AcSe2 (space group P21/c), (112) surface; r2SCAN+rVV10; surface formation energy: 0.75 J m-2
orthorhombic MnMoN2(0 1 1) slab (space group Pbcm, No. 57); r²SCAN (remark: perhaps lowered by a distortion); surface formation energy: 2.35 J m-2